DFT results

[LAK on r²SCAN geometries] amorphous Ga-Zn mixed oxide with a molar Ga-to-Zn ratio of 2:1, Ga atom (neighbours O at 1.89, 1.90, 1.92 and 2.31 Å; nearest metal Ga at 2.70 Å; 2.25 Å from the defect) with the most spin in its sphere at an O vacancy holding one H (charge 0; as H on metal; the missing O was bonded to 2 Ga and 1 Zn; nearest metals Zn at 1.7 Å, Ga at 1.8 Å, Ga at 2.2 Å, Zn at 3.8 Å and Zn at 3.8 Å) (remark: a learned potential made the glass; the structure isn't a minimum in HSE06; it may ionize in a larger cell; this form is never the stable one in HSE06): net s spin on the atom (in its PAW sphere) = 0.169 electrons, net p spin on the atom (in its PAW sphere) = 0.108 electrons, net d spin on the atom (in its PAW sphere) = -0.001 electrons
[r²SCAN] non-crystalline In–Ga–Zn oxide with [In]:[Ga]:[Zn] = 10:1:1, In atom (neighbours O at 2.02, 2.10, 2.11, 2.12 and 2.33 Å; nearest metal In at 3.09 Å; 4.46 Å from the defect) at an O vacancy (charge +1; the missing O was bonded to 3 In; nearest metals In at 2.2 Å, In at 2.3 Å, In at 2.8 Å, Zn at 3.6 Å and In at 3.7 Å) (remark: a learned potential made the glass; it may ionize in a larger cell; this form is never the stable one in HSE06): net s spin on the atom (in its PAW sphere) = 0.003 electrons, net p spin on the atom (in its PAW sphere) = 0.002 electrons, net d spin on the atom (in its PAW sphere) = 0.001 electrons
[HSE06 on r²SCAN geometries] amorphous In-Ga mixed oxide with a molar In-to-Ga ratio of 1:2, O atom (neighbours Ga at 1.87 Å (which has 5 O), Ga at 1.87 Å (3 O), Ga at 1.88 Å (4 O); 2.77 Å from the defect) at an O vacancy holding one H (charge 0; as H on metal; the missing O was bonded to 2 In and 2 Ga; nearest metals Ga at 1.8 Å, In at 2.0 Å, In at 2.3 Å, Ga at 2.5 Å and Ga at 3.7 Å) (remark: a learned potential made the glass; it may ionize in a larger cell; this form is never the stable one in HSE06): net s spin on the atom (in its PAW sphere) = 0.010 electrons, net p spin on the atom (in its PAW sphere) = 0.044 electrons
[r²SCAN] reduced-density amorphous InGaZnO4 (ρ = 5.53 g cm⁻³), O atom (neighbours Ga at 1.84 Å (which has 4 O), Ga at 1.85 Å (4 O), In at 2.17 Å (3 O); 2.86 Å from the defect) at an O vacancy holding one H (charge 0; as H on metal; the missing O was bonded to 4 In; nearest metals In at 2.2 Å, In at 2.3 Å, In at 2.6 Å, In at 2.7 Å and Ga at 3.6 Å) (remark: a learned potential made the glass; this form is never the stable one in HSE06): net s spin on the atom (in its PAW sphere) = 0.012 electrons, net p spin on the atom (in its PAW sphere) = 0.057 electrons
[HSE06 on r²SCAN geometries] non-crystalline In–Ga–Zn oxide with [In]:[Ga]:[Zn] = 1:1:2, In atom (neighbours O at 2.09, 2.16, 2.16, 2.31 and 2.57 Å; nearest metal Ga at 3.18 Å; 2.05 Å from the defect) with the most spin in its sphere at an O vacancy with one H 3.6 Å away (charge 0; as H on metal; the missing O was bonded to 1 In, 1 Ga and 2 Zn; the metals nearest to the vacant site are In at 2.0 Å, In at 2.0 Å, Zn at 2.1 Å, Ga at 2.6 Å and Zn at 3.3 Å) (remark: a learned potential made the glass; it may ionize in a larger cell; this form is never the stable one in HSE06): net s spin on the atom (in its PAW sphere) = 0.078 electrons, net p spin on the atom (in its PAW sphere) = 0.041 electrons, net d spin on the atom (in its PAW sphere) = 0.011 electrons
[LAK on r²SCAN geometries] amorphous Ga-Zn mixed oxide with a molar Ga-to-Zn ratio of 5:1, Ga atom (neighbours O at 1.84, 1.84 and 1.87 Å; nearest metal Ga at 2.69 Å; 3.18 Å from the defect) with the most spin in its sphere at an O vacancy holding one H (charge 0; as H on metal; the missing O was bonded to 3 Ga; nearest metals Ga at 1.5 Å, Ga at 2.9 Å, Ga at 3.1 Å, Ga at 3.2 Å and Ga at 3.3 Å) (remark: a learned potential made the glass; this form is never the stable one in HSE06): net s spin on the atom (in its PAW sphere) = 0.085 electrons, net p spin on the atom (in its PAW sphere) = 0.102 electrons, net d spin on the atom (in its PAW sphere) = 0.018 electrons
[HSE06 on r²SCAN geometries] non-crystalline In–Ga–Zn oxide with [In]:[Ga]:[Zn] = 5:1:6, In atom (neighbours O at 2.07, 2.15, 2.19, 2.19, 2.20 and 2.48 Å; nearest metal Zn at 2.91 Å; 5.59 Å from the defect) at an O vacancy with one H 2.7 Å away (charge 0; as H on metal; the missing O was bonded to 2 In and 2 Zn; the metals nearest to the vacant site are In at 2.0 Å, Zn at 2.0 Å, In at 2.2 Å, Zn at 2.7 Å and Ga at 3.6 Å) (remark: a learned potential made the glass; this form is never the stable one in HSE06): net s spin on the atom (in its PAW sphere) = 0.002 electrons, net p spin on the atom (in its PAW sphere) = 0.002 electrons, net d spin on the atom (in its PAW sphere) = 0.001 electrons